First-principles data

| Crystal | Space group | Method | Remark | Shortest interatomic distance [angstrom] |
|---|---|---|---|---|
| CaMn₅S₆ | C2/m | DFT-PBE | not the ground state | 2.527 |
| TiW3 | C2/m | DFT (r2SCAN) | - | 2.696 |